- ordered InPSTe0.5Se2.5 (space group P1): SCAN+rVV10 electron effective mass m* 0.83 m₀